Computed values

DFT-r2SCAN run on Pd₄NaCsP₄ (space group Amm2, orthorhombic) finished: density ρ = 5.24 g/cc, energy relative to competing phases = 50 meV per atom, cohesive energy = 3.71 eV/atom, DOS at the Fermi level = 0.23 per eV per atom
r2SCAN+rVV10 run on HgTl₂O₂ (space group I4/mmm, tetragonal) finished: net magnetic moment μ = 0.0 μB per atom
the learned potential PET-MAD, at its own relaxed structure and not DFT's run on GaLi₄CsO₄ (space group C222, orthorhombic) finished: equilibrium volume predicted by a machine-learned interatomic potential = 12.25 A^3/atom, MLIP formation energy (MLIP-relaxed structures) = -1.965 eV/atom, energy relative to competing phases from a machine-learning potential at its own optimized geometries = 56 meV per atom
RPBE run on VTi₂B₂C₂ (space group R3m, rhombohedral), (10-17) surface plane finished: adsorption energy of atomic chlorine at the GGA-RPBE level = -1.34 eV, DFT-RPBE OH adsorption energy = -1.04 eV, relative adsorption energy Ead(Cl) − Ead(OH) at the RPBE level = -0.30 eV
DFT-r2SCAN run on SmCo2P2 (space group I4/mmm) (remark: 4f levels left out) finished: theoretical energy gap = 0.0 eV
DFT-PBEsol run on 20-micron 4H-BP layer with 3.7E15/cm³ doping finished: excess energy over the binary phases = 2.0 meV per atom
r2SCAN+rVV10 run on IrCe (space group Cmcm, orthorhombic), (010) surface plane finished: WF = 3.0 eV
r2SCAN, against HSE06's band edges run on MgY₂Se₄ spinel, As-on-Se substitution finished: donor transition level below the conduction band minimum = 1.61 eV, acceptor ionization energy of the dopant = 1.08 eV, deepest defect energy level (above the VBM or below the CBM, whichever is closer) = 1.08 eV
DFT-PBE run on IrLa₂Li (space group Fm-3m, cubic), (100) surface plane finished: WF = 2.8 eV
DFT-r2SCAN run on Pt₂MgSi (space group P6₃/mmc, hexagonal), (10-12) surface plane, alt. termination finished: surface energy σ = 1.4 J m⁻²
r2SCAN+rVV10 run on YCa₂F₇ (space group C2, monoclinic) finished: formation enthalpy = -4.4 eV/atom
DFT-r2SCAN run on Na3POS3 (space group Cmc21) finished: density ρ = 2.07 g/cc, cohesive energy = 3.66 eV/atom
VASP (PBEsol with hybrid band edges) run on crystal of BP with silicon doping of 10^20.35 per cm³, thermally annealed at 700 °C following 1100 °C growth at anion share 0.5 under hydrogen at 10^−1 bar finished: log10 of the hole concentration in cm⁻³ = 18.48, log10 of the solubility limit in cm⁻³ = 18.64, supersaturation Δμ = 0.480 eV
DFT-r2SCAN run on Si supercell with 4 Si removed and 2 Al and 1 P inserted (q = −2, structure 533791) finished: energy change from the start = -0.67 eV
r2SCAN+rVV10 run on BaBe2Se3 (space group Cmcm), (110) surface finished: surface energy σ = 0.5 J m⁻²
DFT-r2SCAN run on SiB₂O₅ (space group C2, monoclinic) finished: net magnetic moment μ = 0.0 μB per atom